| compound | system | theory | remark | relative energy of the two-OH form (intact molecule taken as zero) [eV] |
|---|---|---|---|---|
| H2O impurity (one molecule, intact or as two OH) in underdense amorphous InGaZnO4 (4.75 g/cm³) | at a site beside a void where it rests at charge 0 as two hydroxyls, with O bonded to Zn at 2.08 Å, In at 2.22 Å, Zn at 2.23 Å, and O bonded to Zn at 2.01 Å, In at 2.36 Å, In at 2.37 Å | HISS | a learned potential made the glass; not checked against measurements, and a related check on crystals missed; one site in one model | -0.56 |